Computed values

Within GFN1-xTB (tight binding), Ti₄ZrN₅ [R3̄m, rhombohedral] (+2% uniaxial strain along [0001]) is found to have an E(ε) − E(0) of 3.921 meV per atom and a uniaxial normal stress (compression negative) of 6.115 GPa.